First-principles data

At the PW6B95-D3(BJ)//ωB97X-D3(BJ) level, the product complex of the gas-phase ligand exchange Cu(iPr-amd) + SiH2Cl2 → CuH + SiHCl2N(C(CH3)(NCH(CH3)2))(CH(CH3)2) (singlet; iPr-amd: N,N'-diisopropylacetamidinate) (remark: not checked against measurements) shows an enthalpy at 298 K relative to the separated reactants of -127.4 kJ/mol.
At the rev-vdW-DF2 level, the decomposition of chemisorbed or physisorbed Hf(NH3)Cl3 to surface-bound Hf(NH3)Cl2 and Cl on Hf/N-terminated HfN(100) shows a Hf-Cl distance in the transition state (breaking bond) of 3.40 Å, a magnitude of the transition state's imaginary frequency (rigid slab) of 53 cm-1, a net Bader charge on the adsorbate in the transition state of -0.86 e and a zero-point correction to the forward barrier of 0.01 eV.
According to DD-PBE0 on HSE06 geometries, a substitutional Ni atom in cubic diamond (C) (charge +1, spin 1/2, about C2v symmetry, nucleus: C with 4 C at 1.53 to 1.55 Å, 3.84 Å from the atom with the most spin, mean of 4 alike) has an isotropic ¹³C hyperfine coupling a of 11.7 MHz, an axial ¹³C hyperfine coupling b (A∥ = a + 2b) of 2.19 MHz and a net spin on the atom (in its Voronoi cell) of 0.015 electrons.
According to PBEsol on HSE06 geometries, a complex of a vanadium dopant on a Si site and a F dopant on a C site in 4H-SiC (4H polytype, charge -1, spin 3/2, on the hexagonal site of Si and the quasi-cubic site of C, about Cs symmetry, nucleus: Si with 4 C at 1.84 to 1.91 Å, 3.17 Å from the atom with the most spin, mean of 2 alike) (remark: the isotropic part lacks core polarization) has an isotropic ²⁹Si hyperfine coupling a of -7.25 MHz and an axial ²⁹Si hyperfine coupling b (A∥ = a + 2b) of -0.67 MHz.